[r2SCAN] Al3NbO12P2 (space group P-1, no. 2): depth of the electron polaron state below the conduction band minimum = 2.01 eV, stabilization energy due to electron self-trapping = 0.99 eV, energy level below the CBM of an electron self-trapped on Nb = 2.01 eV
[r2SCAN] ScBiO3 (space group C2/c, no. 15): depth of the electron polaron state below the conduction band minimum = 1.79 eV, stabilization energy due to electron self-trapping = 0.20 eV